DFT results

Within MACE-MPA-0 (machine-learned potential), the (100) surface of Ag2GaBO4 in I-4 (7.3 Å film) is found to have a surface energy σ of 0.9 J m⁻².

Within r2SCAN, Ta2CoIrGe2 in Cmm2 is found to have a V/N of 17 Å³ per atom.

Within r2SCAN+SOC, a Ga-for-Si substitution (3-fold site) in Yb3Si5 (ytterbium silicide) in P31m (1/15 substitution) is found to have a near-Fermi-level density of states (DOS, window half-width ≈ 0.4 eV) of 3.624 states/eV per atom.

Within r2SCAN, a Sn-for-Ta substitution (site 2 of 3) in intermetallic Ta5Rh in P4/mmm (1/20 substitution) is found to have a length of lattice vector a of 3.265 angstrom, a cell parameter along the c axis of 9.759 angstrom, an average distance from the dopant site to its 14 nearest neighbors of 3.011 angstrom and a change in cell volume per atom of 0.530 %.

Within r2SCAN+rVV10, intermetallic Co2ZnSn4 in R-3m is found to have a V/N of 19 Å³ per atom.

Within PBEsol, CsRb3Li4Si2O8 in P1 is found to have a heat of formation of -2.3 eV/atom.

Within LDA, the Ga4NP2As (11-20) surface in P3m1 (film thickness 7.4 Å) is found to have an E_vac − E_VBM of 5.3 eV.

A (1 0 0)-oriented surface of RbAgGaF6 (rubidium silver gallium fluoride) in C2 (film thickness 8.6 Å) was studied in PBEsol, where its surface energy σ equals 0.3 J m⁻².

A neutral Cd-on-Sn antisite defect in Cd2SnO4 (cadmium tin oxide) in C2/m (28-atom supercell) was studied in HSE06, where its calculated widest band gap in the vicinity of the Fermi level equals 0.870 eV, its calculated HOMO-LUMO energy gap ΔEHL equals 0.000 eV, its net spin magnetic moment per cell equals 2 μB and its largest on-site spin moment equals 0.244 μB.

LiCdInSe3 in P1 was studied in r2SCAN, where its calculated VBM–CBM gap equals 1.5 eV.

Within HSE06, the intermetallic Mn3Pd7 (1 0 0) surface in C2/m (film thickness 20.3 Å) (remark: not the ground state) is found to have a net spin moment of 1.5 Bohr magnetons per atom.

Within r2SCAN, a neutral Ti vacancy (next to 2 Ag, 7 Al, 3 Cu and 4 Ti) in intermetallic Ti4AgCu3Al4 in Amm2 (36-atom supercell) is found to have an average outward displacement of the defect's nearest neighbors of 0.010 angstrom and a greatest distance moved by any host atom of 0.050 angstrom.

A (11-20)-oriented surface of Mg4IrPtSi2 (magnesium iridium platinum silicide) in P-6m2 (film thickness 10.5 Å) was studied in rMS-RPBEl, where its near-Fermi-level density of states (DOS, window half-width ≈ 0.2 eV) equals 0.283 states/eV per atom.

intermetallic Hf2Zr3Rh3 in Immm was studied in HSEsol, where its near-Fermi-level density of states (DOS, window half-width ≈ 0.2 eV) equals 0.675 states/eV per atom.

A neutral Ar interstitial defect in AgGaSe2 (silver gallium selenide) in P-4m2 (32-atom supercell) was studied in LDA, where its calculated HOMO-LUMO energy gap ΔEHL equals 0.034 eV.

Within HISS, Zr6Hf2CN7 in P-1 is found to have a near-Fermi-level density of states (DOS, window half-width ≈ 0.4 eV) of 0.253 states/eV per atom.

the AlGa4N3P2 (1 0 0) surface in C2 (film thickness 11.5 Å) was studied in HISS, where its E_vac − E_VBM equals 6.0 eV.

Within PET-OMat-S (machine-learned potential), intermetallic Sr3Au2Sn2 in C2/m is found to have a Voigt–Reuss–Hill shear modulus of 17.90 GPa, a Young's modulus E in the Hill approximation of 46.37 GPa, a Poisson's ratio (Voigt–Reuss–Hill average) of 0.295, a longitudinal acoustic velocity (polycrystalline average) of 3.024 km s⁻¹, a transverse elastic wave velocity in the polycrystal of 1.630 km s⁻¹ and a Debye temperature from elastic constants of 171.6 K.

Within PBEsol, a neutral Zr vacancy in intermetallic Zr2NiAl8 in P4/mmm (supercell size: 33 atoms, reference: pure elements) is found to have a ΔEf of 2.0 eV.

Within PET-OMat-S (machine-learned potential), the intermetallic Nb2W (0 0 1) surface in I4/mmm (film thickness 19.4 Å) is found to have a surface energy σ of 2.3 J m⁻².

Within SCAN+rVV10, a sheet of HgPtCl6 in C2/m (3 layers) is found to have a calculated VBM–CBM gap of 1.6 eV.

the intermetallic TaNi3 (0001) surface in R-3m (film thickness 12.8 Å) was studied in PBEsol, where its surface energy σ equals 2.4 J m⁻².

Within PBEsol, a (1 0 0)-oriented surface of La5GaSe4 (lanthanum gallium selenide) in I4/m (film thickness 19.2 Å) is found to have a near-Fermi-level density of states (DOS, window half-width ≈ 0.2 eV) of 0.529 states/eV per atom.

Within PBEsol, a neutral Sb vacancy (site 3 of 4) in Ga5Al2Sb7 (gallium aluminum antimonide) in P1 (supercell size: 28 atoms, reference: pure elements) is found to have a ΔEf of 2.9 eV.